First-principles data

Within harmonic transition-state theory on r2SCAN+rVV10//rev-vdW-DF2, H2* → 2 H* on H-precovered Rh(211) (15.0 H/nm²) (simulation cell of 1.07 nm² in the surface plane) (remark: the same calculation in rev-vdW-DF2 missed its lab check on clean surfaces' barriers; a pose with a barely broken bond is lower; an adsorbed state may be short-lived; only a state on top of the layer, and a chemisorbed one may have been missed; it may split as it lands; getting through the layer probably has a higher barrier; the slab's lower magnetic state isn't used) is found to have a log10(k1/s⁻¹), forward step, T = 200 °C of 12.9, a log10(k1/s⁻¹), forward step, T = 300 °C of 12.3 and a log10(k1/s⁻¹), forward step, T = 400 °C of 11.9.
Within harmonic transition-state theory on rev-vdW-DF2, the reaction Ru(acac)2(CO)2* → Ru(acac)(CO)2* + acac* on Ru(0001) precovered with 7.5 H per nm² (1.59 nm² cell, acac: acetylacetonate) (remark: this method missed its lab check on clean surfaces' barriers; the saddle is mainly another motion than the bond's breaking; may be too fast, as any rise to the separated fragments isn't counted) is found to have a log10(k1/s⁻¹), forward step, T = 200 °C of 6.5, a log10(k1/s⁻¹), forward step, T = 300 °C of 7.8 and a log10(k1/s⁻¹), forward step, T = 400 °C of 8.6.
the reaction cyclo[CH2CH2CH2CH2CH]* → cyclo[CH2CH2CH2CHCH]* + H* on Si-terminated C49-TiSi2(021) (axes a < c < b) was studied in harmonic transition-state theory on RPBE//rev-vdW-DF2 (remark: the barrier may be too low, as DFT didn't follow the whole path), where its log10(k1/s⁻¹), forward step, T = 200 °C equals -3.5, its log10(k1/s⁻¹), forward step, T = 300 °C equals -0.8, its log10(k1/s⁻¹), forward step, T = 400 °C equals 1.2 and its log10(k_rev/s⁻¹) at 300 °C, per site at unit coverages equals 1.4.
decomposition of surface-bound Mo((CH3)3CN) to adsorbed Mo and adsorbed (CH3)3CN on molybdenum (321) was studied in harmonic transition-state theory on r2SCAN+rVV10//rev-vdW-DF2 (remark: the same calculation in rev-vdW-DF2 missed its lab check on barriers), where its log10(k1/s⁻¹), forward step, T = 200 °C equals 5.1, its log10(k1/s⁻¹), forward step, T = 300 °C equals 6.4, its log10(k1/s⁻¹), forward step, T = 400 °C equals 7.4 and its log10(k_rev/s⁻¹) at 300 °C, per site at unit coverages equals 7.3.
SiClCH3* dissociation to CH3* + SiCl* over the Ru/Si-terminated CsCl-type RuSi(110) slab was studied in harmonic transition-state theory on RPBE//rev-vdW-DF2, where its log10(k1/s⁻¹), forward step, T = 200 °C equals 0.2, its log10(k1/s⁻¹), forward step, T = 300 °C equals 2.3, its log10(k1/s⁻¹), forward step, T = 400 °C equals 3.9 and its log10(k_rev/s⁻¹) at 300 °C, per site at unit coverages equals 8.6.
the reaction CO2* → CO* + O* on Ir(111) precovered with 3.9 C per nm² (1.03 nm² cell) was studied in harmonic transition-state theory on RPBE//rev-vdW-DF2 (remark: the search may have missed a lower arrangement of the layer; the reactant is unbound in this method, so this means little), where its log10(k1/s⁻¹), forward step, T = 200 °C equals -4.6, its log10(k1/s⁻¹), forward step, T = 300 °C equals -2.0 and its log10(k1/s⁻¹), forward step, T = 400 °C equals -0.1.
the decomposition of adsorbed SiI3N(C(CH3)(NCH(CH3)2))(CH(CH3)2) to adsorbed SiI2N(C(CH3)(NCH(CH3)2))(CH(CH3)2) and an adsorbed iodine atom on the Co/Si-terminated (100) surface of CoSi was studied in harmonic transition-state theory on RPBE//rev-vdW-DF2 (remark: an adsorbate has partly split; a lower, chelated state may have been missed; only an estimate, as no saddle converged), where its log10(k1/s⁻¹), forward step, T = 200 °C equals 11.1, its log10(k1/s⁻¹), forward step, T = 300 °C equals 11.3 and its log10(k1/s⁻¹), forward step, T = 400 °C equals 11.4.
Within harmonic transition-state theory on optB88-vdW//rev-vdW-DF2, ring opening of adsorbed cyclo[CCHCH(O)CHCH] to CHCH(O)CHCHC* on W(110) (remark: the same calculation in rev-vdW-DF2 missed its lab check on barriers) is found to have a log10(k1/s⁻¹), forward step, T = 200 °C of 8.6, a log10(k1/s⁻¹), forward step, T = 300 °C of 9.4, a log10(k1/s⁻¹), forward step, T = 400 °C of 9.9 and a log10 of the reverse rate coefficient in s⁻¹ at 300 °C of 4.3.
Within harmonic transition-state theory on r2SCAN+rVV10//rev-vdW-DF2, the reaction Al(N(CH3)2)2(CH3)* → Al(N(CH3)2)(CH3)* + N(CH3)2* on Al-terminated γ-TiAl(110) (remark: the same calculation in rev-vdW-DF2 missed its lab check on barriers; the slab's lower magnetic state isn't used) is found to have a log10(k1/s⁻¹), forward step, T = 200 °C of 4.7, a log10(k1/s⁻¹), forward step, T = 300 °C of 6.2, a log10(k1/s⁻¹), forward step, T = 400 °C of 7.3, a log10(k_rev/s⁻¹) at 300 °C, per site at unit coverages of 6.0 and a log10 of the reactive sticking probability at 300 °C of 0.0.
the reaction SiHN(CH3)2* → N(CH3)2* + SiH* on Si-terminated hexagonal MoSi2(10-11) was studied in harmonic transition-state theory on RPBE//rev-vdW-DF2, where its log10(k1/s⁻¹), forward step, T = 200 °C equals 10.3, its log10(k1/s⁻¹), forward step, T = 300 °C equals 10.8, its log10(k1/s⁻¹), forward step, T = 400 °C equals 11.2 and its log10(k_rev/s⁻¹) at 300 °C, per site at unit coverages equals 8.5.
Within harmonic transition-state theory on RPBE//rev-vdW-DF2, the reaction CH3NH2* → CH3* + NH2* on Si-terminated PtSi(011) (axes b < a < c) is found to have a log10(k1/s⁻¹), forward step, T = 200 °C of -4.7, a log10(k1/s⁻¹), forward step, T = 300 °C of -1.5, a log10(k1/s⁻¹), forward step, T = 400 °C of 0.7, a log10(k_rev/s⁻¹) at 300 °C, per site at unit coverages of -15.7 and a log10 of the reactive sticking probability at 300 °C of -11.2.
the reaction tmeda* → CH3N(CH2)CH2CH2N(CH3)CH3* + H* on Ni/Si-terminated NiSi(111) (tmeda: tetramethylethylenediamine) was studied in harmonic transition-state theory on r2SCAN+rVV10//rev-vdW-DF2 (remark: the same calculation in rev-vdW-DF2 missed its lab check on barriers), where its log10(k1/s⁻¹), forward step, T = 200 °C equals -0.9, its log10(k1/s⁻¹), forward step, T = 300 °C equals 1.7, its log10(k1/s⁻¹), forward step, T = 400 °C equals 3.6, its log10(k_rev/s⁻¹) at 300 °C, per site at unit coverages equals -3.0 and its log10 of the reactive sticking probability at 300 °C equals -1.3.
the N2(a) → 2 N(a) step on an Al3Ta(110) slab with Al termination was studied in harmonic transition-state theory on rev-vdW-DF2 (remark: this method missed its lab check on barriers), where its log10(k1/s⁻¹), forward step, T = 200 °C equals 11.3, its log10(k1/s⁻¹), forward step, T = 300 °C equals 11.7, its log10(k1/s⁻¹), forward step, T = 400 °C equals 11.9, its log10(k_rev/s⁻¹) at 300 °C, per site at unit coverages equals -2.1 and its log10 of the reactive sticking probability at 300 °C equals -4.2.
the dissociation of adsorbed CH3CNCH2 into adsorbed CH2CNCH2 and H on the Al/Rh-terminated RhAl(110) surface was studied in harmonic transition-state theory on RPBE//rev-vdW-DF2, where its log10(k1/s⁻¹), forward step, T = 200 °C equals 6.0, its log10(k1/s⁻¹), forward step, T = 300 °C equals 7.2, its log10(k1/s⁻¹), forward step, T = 400 °C equals 8.0 and its log10(k_rev/s⁻¹) at 300 °C, per site at unit coverages equals 6.3.
Ta(NH3)F4* → TaF4* + NH3* on the N-terminated ε-TaN(10-11) surface was studied in harmonic transition-state theory on rev-vdW-DF2 (remark: this method missed its lab check on barriers; the barrier may be too low, as DFT didn't follow the whole path), where its log10(k1/s⁻¹), forward step, T = 200 °C equals 5.5, its log10(k1/s⁻¹), forward step, T = 300 °C equals 6.7, its log10(k1/s⁻¹), forward step, T = 400 °C equals 7.6 and its log10(k_rev/s⁻¹) at 300 °C, per site at unit coverages equals 1.7.
Within harmonic transition-state theory on RPBE//rev-vdW-DF2, the reaction SiHCl3* → SiHCl2* + Cl* on Si-terminated NbSi2(10-12) (remark: the path may rise further; only an estimate, as no saddle converged; the reactant is unbound in this method, so this means little) is found to have a log10(k1/s⁻¹), forward step, T = 200 °C of 9.3, a log10(k1/s⁻¹), forward step, T = 300 °C of 9.7 and a log10(k1/s⁻¹), forward step, T = 400 °C of 10.1.